DFT results

formula & space group & system & functional & remark & result \\
\hline
Ge2 Pd3 Pt1 & C2/c, no. 15 & antimony-on-germanium substitution, on 1 of 8 sublattice sites & PBEsol & - & density of states within about 0.4 eV of the Fermi energy 0.280 states/eV per atom \\
As3 La8 Se5 & R-3m, no. 166 & - & HSE06 & - & density of states within about 0.4 eV of the Fermi energy 0.388 states/eV per atom \\
S3 Sc2 Zr1 & P6$_{3}$/mmc, no. 194 & neutral native scandium interstitial, calculated in a cell of 36 atoms & optPBE-vdW & - & density of states within about 0.4 eV of the Fermi energy 0.527 states/eV per atom \\
Ga1 Pt3 Sr4 & Pmm2, no. 25 & neutral strontium-site vacancy (next to 2 Ga and 5 Pt), calculated in a cell of 32 atoms & PBEsol & - & density of states within about 0.4 eV of the Fermi energy 0.461 states/eV per atom \\
Ag1 As4 Cu3 La2 & P-4m2, no. 115 & neutral oxygen interstitial defect, calculated in a cell of 30 atoms & HISS & - & density of states within about 0.4 eV of the Fermi energy 0.123 states/eV per atom \\
Ba2 Bi1 O6 Sn1 & Fm-3m, no. 225 & - & LAK & - & density of states within about 0.4 eV of the Fermi energy 0.105 states/eV per atom \\
Zr3GaO & Cmcm & - & r2SCAN & - & density of states within about 0.4 eV of the Fermi energy 0.520 states/eV per atom \\
Co4 Mn2 Pb1 Sn1 & P4/mmm, no. 123 & - & WC & - & density of states within about 0.4 eV of the Fermi energy 0.468 states/eV per atom; DOS spin polarization near E$_{F}$ 43.52 %; highest spin moment of any atom 3.143 Bohr magnetons; magnetocrystalline anisotropy per atom (positive favours an easy axis over an easy plane) -0.005 meV per atom; MAE per unit volume (positive for easy-axis anisotropy) -0.062 MJ/m³; orbital moment m$_{orb}$ of the most strongly magnetic element 0.034 Bohr magnetons \\
cubic perovskite BaMoO3 & Pm-3m & Sc substituting for Ba, 25% Sc & PBEsol & doubtful: the cell's symmetry or starting geometry may have kept it from a lower structure & density of states within about 0.4 eV of the Fermi energy 0.570 states/eV per atom \\
Mg1 Sc2 Zn1 & P4mm, no. 99 & gallium-on-zinc substitution, on 1 of 8 sublattice sites & HSE06 & - & density of states within about 0.4 eV of the Fermi energy 0.634 states/eV per atom \\
LaSc3Zn4 & P4/mmm & - & rev-vdW-DF2 & - & density of states within about 0.4 eV of the Fermi energy 0.949 states/eV per atom \\
Bi1 La2 O2 & I4/mmm, no. 139 & scandium-on-bismuth substitution, on 1 of 5 sublattice sites & r2SCAN & - & density of states within about 0.4 eV of the Fermi energy 0.200 states/eV per atom \\
Ba1 Pd5 & P6/mmm, no. 191 & - & v2-sregTM & - & density of states within about 0.4 eV of the Fermi energy 0.867 states/eV per atom \\
As3 Mg1 Rh4 Sr2 & C222, no. 21 & aluminum-on-arsenic substitution (4-fold site), on 1 of 9 sublattice sites & PBEsol & - & density of states within about 0.4 eV of the Fermi energy 0.545 states/eV per atom \\
Cr1 Hf1 N1 & P4/nmm, no. 129 & iron-on-chromium substitution, on 1 of 8 sublattice sites & PBEsol & - & density of states within about 0.4 eV of the Fermi energy 0.513 states/eV per atom; DOS spin polarization near E$_{F}$ 4.18 %; net spin magnetic moment per cell 1.326 Bohr magnetons; highest spin moment of any atom 0.509 Bohr magnetons \\
Ge1 Si3 Sn4 & R3m, no. 160 & aluminum-on-tin substitution (site 1 of 4), on 1 of 16 sublattice sites & PBEsol & - & density of states within about 0.4 eV of the Fermi energy 0.202 states/eV per atom \\
Ti3WGeSi7 & P2 & neutral Si vacancy (site 6 of 7), 36-atom cell & HSE06 & - & density of states within about 0.4 eV of the Fermi energy 0.296 states/eV per atom \\
Hf2 Pd9 Zr1 & P4/mmm, no. 123 & - & SOGGA & doubtful: the average over energy may be far from the value at the Fermi level itself, and can even change the other way & density of states within about 0.4 eV of the Fermi energy 0.554 states/eV per atom \\
Ca2 Pt3 Rh1 Si4 & P-4m2, no. 115 & neutral silicon-site vacancy (site 1 of 3), calculated in a cell of 40 atoms & PBEsol & - & density of states within about 0.4 eV of the Fermi energy 0.432 states/eV per atom \\
cobalt distannide & I4/mcm, no. 140 & gold-on-cobalt substitution, on 1 of 8 sublattice sites & SOGGA11 & - & density of states within about 0.4 eV of the Fermi energy 0.513 states/eV per atom \\
Au1 C1 Ti3 & Pm-3m, no. 221 & boron-on-carbon substitution, on 1 of 8 sublattice sites & HSE06 & - & density of states within about 0.4 eV of the Fermi energy 0.294 states/eV per atom \\
Au1 Ba2 Ca1 & P4mm, no. 99 & - & r²SCAN+SOC & - & density of states within about 0.4 eV of the Fermi energy 0.973 states/eV per atom \\
Co7Pd4Ni3 & P3m1 & Pt substituting for Pd (site 4 of 4), 25% Pt & HSE06 & - & density of states within about 0.4 eV of the Fermi energy 0.332 states/eV per atom; DOS spin polarization near E$_{F}$ -24.48 %; net spin magnetic moment per cell 17.96 Bohr magnetons; highest spin moment of any atom 2.316 Bohr magnetons \\
Ge1 S5 Sc5 & C2/m, no. 12 & chlorine-on-sulfur substitution (site 2 of 3), on 1 of 20 sublattice sites & BEEF-vdW & - & density of states within about 0.4 eV of the Fermi energy 0.270 states/eV per atom \\